First-principles data

At the HSE06+SOC level, free holes in BaZr₂F₁₀ [C2/c] (remark: The holes are so heavy that they may hop rather than move in bands, which the calculation assumes) shows a maximum S²σ/τ at 300 K of 3.4 ×10¹⁰ W/(m K² s). According to r2SCAN, the Mössbauer hyperfine parameters of 197Au in NaAuP₂ [C2/c] has an Au Mössbauer ΔEQ of -7.54 mm/s, a principal EFG component Vzz at the Au site of -71.0 ×10²¹ V/m² and an EFG asymmetry parameter η at the Au site of 0.11. At the HSE06+SOC level, free holes in TeO₃ [C2/m] shows a S at carrier concentration 1e+18 cm⁻³ and T = 900 K of 887 uV/K, a S at carrier concentration 1e+19 cm⁻³ and T = 900 K of 689 uV/K, a S at carrier concentration 1e+20 cm⁻³ and T = 900 K of 490 uV/K and a S at carrier concentration 1e+21 cm⁻³ and T = 900 K of 294 uV/K. At the r2SCAN level, Y₂Co₂Zn [C2/c] shows a mean spins by Hirshfeld partitioning (Co) of 0.97 μB. At the r2SCAN+U level, K₃HgNi₂F₉ [P3̄m1] shows a principal EFG component Vzz at the Hg site of -7.14 ×10²¹ V/m², an EFG asymmetry parameter η at the Hg site of 0.00, a size of the Hg NMR quadrupolar coupling CQ of 66.8 MHz, a highest nuclear quadrupole resonance frequency of mercury of 33.4 MHz and a principal EFG component Vzz at the Ni site of 0.033 ×10²¹ V/m². According to r2SCAN, the 197Au Mössbauer spectrum of LaAu3Al [P63/mmc] has an Au Mössbauer ΔEQ of -2.32 mm/s, a principal EFG component Vzz at the Au site of -21.7 ×10²¹ V/m² and an EFG asymmetry parameter η at the Au site of 0.23. At the HSE06+SOC level, electron carriers in Rb₂Si₂O₅ [C2/c] shows a S at carrier concentration 1e+20 cm⁻³ and T = 300 K of -65 uV/K. According to r2SCAN, the Mössbauer hyperfine parameters of 193Ir in Sc₄IrPd₃ [P4/mmm] has an Ir Mössbauer ΔEQ of -0.18 mm/s, a principal EFG component Vzz at the Ir site of -1.18 ×10²¹ V/m² and an EFG asymmetry parameter η at the Ir site of 0.00. At the HSE06+SOC level, electron carriers in Ba₂Sr₂Bi₂S [I4/mmm] shows a S at carrier concentration 1e+18 cm⁻³ and T = 900 K of -218 uV/K, a S at carrier concentration 1e+19 cm⁻³ and T = 900 K of -308 uV/K and a S at carrier concentration 1e+20 cm⁻³ and T = 900 K of -155 uV/K. According to r2SCAN, HfNiPt [P4/nmm] has a principal EFG component Vzz at the Hf site of -1.84 ×10²¹ V/m², a size of the Hf NMR quadrupolar coupling CQ of 150 MHz and a highest nuclear quadrupole resonance frequency of hafnium of 32.2 MHz. At the r2SCAN+SOC level, ordered Hf₀.₇₅Zr₀.₂₅Co [R3̄m] shows a magnetocrystalline anisotropy constant of -0.026 MJ/m³ and a magnetic anisotropy energy (MAE) of -0.0052 meV per magnetic atom. At the revTPSS level, Cs2AgSbCl6 double perovskite [Fm-3m] shows a calculated Eg^dir of 2.44 eV. According to r2SCAN with HSE06 band edges, Cl on O's site in GeNb2O6 [Cc] (site 4a at 0.06 0.08 0.29) (remark: further charges may be stable) has a (0/+) thermodynamic transition level below the conduction band edge of 0.37 eV. According to HSE06, Rb₂MgCrF₆ [I4/mmm] has a calculated electronic band gap of 4.4 eV. According to r2SCAN+rVV10, Fd-3m Ge(100) on I-42d MgSiAs2(001), fit 2 has a separation work of 1.25 J/m^2 and a dipole at the interface of 0.57 eV. At the r2SCAN level, PdPtCuAg [R3m] shows a principal EFG component Vzz at the Pd site of -0.33 ×10²¹ V/m², a size of the Pd NMR quadrupolar coupling CQ of 5.30 MHz, a highest nuclear quadrupole resonance frequency of palladium of 1.59 MHz, a principal EFG component Vzz at the Pt site of 0.32 ×10²¹ V/m² and an EFG asymmetry parameter η at the Pt site of 0.00.